Simulation summary

With r²SCAN+rVV10 shifted to the HSE06 gap, we obtain for BiYBr6 in C2 a direct absorption edge (α = 1 μm⁻¹) of 4.43 eV, a computed E_onset − E_g of 0.04 eV, a direct absorption edge (α = 10 μm⁻¹) of 4.52 eV, a direct-transition absorption coefficient α(589 nm) of 0.00 per μm and a photovoltaic efficiency limit of a 0.5 μm film from direct optical transitions of 0.0 %. Calculations on NiHgSrF6 in P-31c with r²SCAN+U shifted to the HSE06 gap yield a direct absorption edge (α = 1 μm⁻¹) of 4.72 eV, a computed E_onset − E_g of 0.57 eV, a direct absorption edge (α = 10 μm⁻¹) of 6.28 eV, a direct-transition absorption coefficient α(589 nm) of 0.00 per μm and a photovoltaic efficiency limit of a 0.5 μm film from direct optical transitions of 0.0 %. With r²SCAN+rVV10 shifted to the HSE06 gap, we obtain for C12H44Cl12In2N6O4 in P-1 a direct absorption edge (α = 1 μm⁻¹) of 5.71 eV, a computed E_onset − E_g of 0.25 eV, a direct absorption edge (α = 10 μm⁻¹) of 5.93 eV, a direct-transition absorption coefficient α(589 nm) of 0.00 per μm and a photovoltaic efficiency limit of a 0.5 μm film from direct optical transitions of 0.0 %. Calculations on MoPbKF6 in P-31c with r²SCAN+U shifted to the HSE06 gap yield a direct absorption edge (α = 1 μm⁻¹) of 3.69 eV, a computed E_onset − E_g of 0.09 eV, a direct absorption edge (α = 10 μm⁻¹) of 5.78 eV, a direct-transition absorption coefficient α(589 nm) of 0.00 per μm and a photovoltaic efficiency limit of a 0.5 μm film from direct optical transitions of 0.5 %. Calculations on ReCa2RbN4 in Pmn21 with r²SCAN shifted to the HSE06 gap yield a direct absorption edge (α = 1 μm⁻¹) of 4.03 eV, a computed E_onset − E_g of 0.08 eV, a direct absorption edge (α = 10 μm⁻¹) of 4.11 eV, a direct-transition absorption coefficient α(589 nm) of 0.00 per μm and a photovoltaic efficiency limit of a 0.5 μm film from direct optical transitions of 0.0 %. With r²SCAN+U shifted to the HSE06 gap, we obtain for CsCeZn2Br8 in R-3 a direct absorption edge (α = 1 μm⁻¹) of 4.61 eV, a computed E_onset − E_g of 0.40 eV, a direct absorption edge (α = 10 μm⁻¹) of 6.17 eV, a direct-transition absorption coefficient α(589 nm) of 0.00 per μm and a photovoltaic efficiency limit of a 0.5 μm film from direct optical transitions of 0.0 %. With r²SCAN+U shifted to the HSE06 gap, we obtain for Na5MnZr2F15 in Cmcm a direct absorption edge (α = 1 μm⁻¹) of 6.92 eV, a computed E_onset − E_g of 1.45 eV, a direct absorption edge (α = 10 μm⁻¹) of 8.64 eV, a direct-transition absorption coefficient α(589 nm) of 0.00 per μm and a photovoltaic efficiency limit of a 0.5 μm film from direct optical transitions of 0.0 %. Calculations on PrBaLiO3 in P21/m with r²SCAN shifted to the HSE06 gap (remark: 4f levels left out) yield a direct absorption edge (α = 1 μm⁻¹) of 4.52 eV, a computed E_onset − E_g of 0.46 eV, a direct absorption edge (α = 10 μm⁻¹) of 5.37 eV, a direct-transition absorption coefficient α(589 nm) of 0.00 per μm and a photovoltaic efficiency limit of a 0.5 μm film from direct optical transitions of 0.0 %. Calculations on MgCaK2F6 in P4/mmm with r²SCAN shifted to the HSE06 gap yield a direct absorption edge (α = 1 μm⁻¹) of 8.99 eV, a computed E_onset − E_g of 0.28 eV, a direct absorption edge (α = 10 μm⁻¹) of 9.87 eV, a direct-transition absorption coefficient α(589 nm) of 0.00 per μm and a photovoltaic efficiency limit of a 0.5 μm film from direct optical transitions of 0.0 %. Calculations on GaBO3 in Pnma with r²SCAN shifted to the HSE06 gap yield a direct absorption edge (α = 1 μm⁻¹) of 6.25 eV, a computed E_onset − E_g of 0.45 eV, a direct absorption edge (α = 10 μm⁻¹) of 7.09 eV, a direct-transition absorption coefficient α(589 nm) of 0.00 per μm and a photovoltaic efficiency limit of a 0.5 μm film from direct optical transitions of 0.0 %. With r²SCAN+rVV10 shifted to the HSE06 gap, we obtain for C10H13N3O in P-1 a direct absorption edge (α = 1 μm⁻¹) of 4.52 eV, a computed E_onset − E_g of 0.08 eV, a direct absorption edge (α = 10 μm⁻¹) of 4.52 eV, a direct-transition absorption coefficient α(589 nm) of 0.00 per μm and a photovoltaic efficiency limit of a 0.5 μm film from direct optical transitions of 0.0 %. Calculations on BiF3 in P-3c1 with r²SCAN shifted to the HSE06 gap yield a direct absorption edge (α = 1 μm⁻¹) of 6.91 eV, a computed E_onset − E_g of 0.06 eV, a direct absorption edge (α = 10 μm⁻¹) of 6.94 eV, a direct-transition absorption coefficient α(589 nm) of 0.00 per μm and a photovoltaic efficiency limit of a 0.5 μm film from direct optical transitions of 0.0 %. Calculations on KCdBO3 in P63/mmc with r²SCAN shifted to the HSE06 gap yield a direct absorption edge (α = 1 μm⁻¹) of 5.14 eV, a computed E_onset − E_g of 1.12 eV, a direct absorption edge (α = 10 μm⁻¹) of 6.01 eV, a direct-transition absorption coefficient α(589 nm) of 0.00 per μm and a photovoltaic efficiency limit of a 0.5 μm film from direct optical transitions of 0.0 %. With r²SCAN shifted to the HSE06 gap, we obtain for P2Se2O9 in Cc a direct absorption edge (α = 1 μm⁻¹) of 4.54 eV, a computed E_onset − E_g of 0.14 eV, a direct absorption edge (α = 10 μm⁻¹) of 4.78 eV, a direct-transition absorption coefficient α(589 nm) of 0.00 per μm and a photovoltaic efficiency limit of a 0.5 μm film from direct optical transitions of 0.0 %. With r²SCAN shifted to the HSE06 gap, we obtain for Ga4Rb2O7 in P-31m a direct absorption edge (α = 1 μm⁻¹) of 4.79 eV, a computed E_onset − E_g of 0.06 eV, a direct absorption edge (α = 10 μm⁻¹) of 5.51 eV, a direct-transition absorption coefficient α(589 nm) of 0.00 per μm and a photovoltaic efficiency limit of a 0.5 μm film from direct optical transitions of 0.0 %. Calculations on BeLiCsBr4 in P21/m with r²SCAN+rVV10 shifted to the HSE06 gap yield a direct absorption edge (α = 1 μm⁻¹) of 6.07 eV, a computed E_onset − E_g of 0.55 eV, a direct absorption edge (α = 10 μm⁻¹) of 6.86 eV, a direct-transition absorption coefficient α(589 nm) of 0.00 per μm and a photovoltaic efficiency limit of a 0.5 μm film from direct optical transitions of 0.0 %.